DFT results

At the hybrid DFT (HSE06) level, the B-Sc pair (BMg–ScMg) in magnesium oxide (most favourable atomic arrangement for each defect charge) (remark: not checked against measurements) shows a lowest principal value of the elastic dipole tensor for q = +2, E<sub>F</sub> = E<sub>VBM</sub> (positive = expansive) of 6.4 eV, a middle eigenvalue of the elastic dipole tensor, charge state +2, E<sub>F</sub> at the valence band maximum (positive for lattice expansion) of 6.4 eV and a largest principal value of the elastic dipole tensor in charge state +2 with the Fermi level at the VBM (positive for lattice expansion) of 12.4 eV. According to rev-vdW-DF2//r2SCAN+rVV10, hexafluoroacetylacetone (enol) adsorbed on aminated monoclinic HfO2(001), with 3.8 bridging NH2 and 3.8 bridging OH per nm² (coverage 0.95 per nm², reacted: split into C5HO2F6 (on Hf) and H (on O), 1 O-H bond opened) (remark: not checked against measurements; the surface is metastable, as it has a lower form; other products may be lower) has a reactive adsorption energy from the gas (negative if exothermic) of -1.19 eV. According to rev-vdW-DF2, subsurface interstitial N under the Si-terminated ZrSi2(021) surface (axes c < a < b, the most weakly bound atom of an adsorbed layer of 9.8 N atoms/nm² (6 per cell), with the others left on the surface, most stable site 2.58 to 5.16 Å deep) (remark: the layer reconstructs the surface, and other reconstructions may be lower) has a N local vibrational mode (LVM) frequency, lowest of three, host frozen of 451 1/cm, a N vibrational frequency (second highest of three modes, frozen lattice) of 530 1/cm and a N vibrational frequency (highest of three modes, frozen lattice) of 557 1/cm. According to ωB97M-V/SMD//B3LYP-D4, the aqueous oxidation of the Ge-Ge bond of GeH(GeH3)2-GeH3 (a cluster model of germanium) by H2SO5 (3 further explicit waters, etchant at 1 mol/L, its parts already together, one-step oxidation) (remark: this method missed its lab check; B3LYP-D4 and ωB97M-V disagree, so the saddle may be misplaced; probably too high, as this functional overestimates saddles with a long O-O bond; ωB97M-V's barriers for Ge and SiGe are far above those from measured etch rates) has a contribution of the gas-phase electronic energy to Δ‡G at T = 25 °C of 76.9 kJ/mol, a contribution of implicit solvation to the free energy of activation at 25 °C of 16.5 kJ/mol, a zero-point vibrational energy (ZPVE) contribution to the Gibbs energy of activation at 25 °C of -2.4 kJ/mol, a thermal enthalpy term in the activation free energy at 25 °C of 3.9 kJ/mol and a −TΔ‡S (25 °C) of 48.6 kJ/mol. At the r2SCAN+rVV10 level, polar orthorhombic (Pca21) HfO<sub>2</sub> with Y on 6.25% of the cation sites and Mo on 3.12% of the cation sites (σ = 0, Hf<sub>29</sub>Y<sub>2</sub>MoO<sub>64</sub> SQS (one configuration), homogeneous P reversal through P4_2/nmc) (remark: this method missed its lab check; real films switch at far lower fields) shows an E<sub>c</sub>,int from the path's maximum slope, forward direction of 15.3 MV/cm and an intrinsic coercive field from max. dE/dP along the path, backward switching of 13.8 MV/cm. According to RPBE//r2SCAN+rVV10, the reaction O-H* + SnMe(NMe2)3 → O-Sn(NMe2)3* + CH4 (first ligand exchange) on hydroxylated rutile SnO2(110), with 4.7 terminal OH and 4.7 bridging OH per nm² (1.29 nm² cell) (remark: not checked against measurements; charge probably enters the slab's conduction band, so it's sensitive to the k-mesh and method; sensitive to the slab's thickness) has a reactant adsorption energy (negative if bound) of 0.45 eV and a best-site reaction energy including product desorption, from separated reactants to separated products (best of the sites found) of 0.46 eV. According to optB86b-vdW, a bilayer of H-MoSTe (Te-Mo-S from the bottom) on H-MoSTe (S-Mo-Te from the bottom) in AbA BaB stacking (stacking sequence read from the bottom up, capital letters denote anions) (remark: not checked against measurements; sensitive to the choice of valence shells) has an interlayer spacing d (between the facing atomic planes) of 3.493 Å. At the PBE0-D3(BJ)//ωB97X-D3(BJ) level, the gas-phase dissociative electron attachment e⁻ + MgCp(SiMe3) → Mg(SiMe3) + Cp⁻ (remark: not checked against measurements) shows a 0 K thermochemical threshold energy of 1.76 eV. At the HISS level, an As-for-Al substitution (AsAl) in alpha-alumina (R-3c, #167) (total magnetic moment 0 μB for q = 0 and 1 μB for q = -1) (remark: such values missed their lab check) shows a vertical absorption energy for exciting an electron from the defect at charge -1 to the conduction band of 5.06 eV, a vertical transition energy for radiative hole capture, initial charge state -1 of 4.38 eV and a vertical optical ionization energy, hole to the valence band, initial charge state 0 of 9.43 eV. According to r2SCAN+rVV10, a K-for-Mo substitution (KMo) in alpha-molybdenum ditelluride has a Q<sub>Bader</sub>(K), q = +1 of 0.65 e, a Q<sub>Bader</sub>(K), q = 0 of 0.64 e, a Q<sub>Bader</sub>(K), q = -1 of 0.63 e and a Q<sub>Bader</sub>(K), q = -2 of 0.62 e. According to HSE06-D3(BJ)//r2SCAN+rVV10, the ligand transfer F* + TiCl4 → Cl* + TiFCl3, which hands Cl to a top Ga atom (originally bonded to 5 F) on GaF<sub>3</sub>(01-12) at its fivefold site (2.01 nm² supercell) (remark: r2SCAN+rVV10 missed its lab check on barriers; a more strongly bound state lies off this path; no saddle was found; the ligand ends on another atom) has an effective barrier including desorption, defined as the largest rise from any state to a later state of 0.99 eV. At the hybrid DFT (HSE06) level, Cd on Ge's site in rutile GeO2 (P42/mnm) (charge -1, spin 1/2, about D2h symmetry, nucleus: O with 2 Ge at 1.83 to 1.85 Å and 1 Cd at 2.07 Å, 2.07 Å from the atom with the most spin, mean of 4 alike) shows a ¹⁷O A<sub>iso</sub> of -42.1 MHz, a ¹⁷O anisotropic hfi parameter (A∥ − a)/2 of -30.9 MHz, a ¹⁷O quadrupolar coupling constant C<sub>Q</sub> of 8.48 MHz, a quadrupolar asymmetry parameter η<sub>Q</sub> of 0.33, a spin-up minus spin-down electron count in the atom's Voronoi cell of 0.179 electrons and a net s-electron spin within the atom's projector augmented-wave sphere of 0.006 electrons.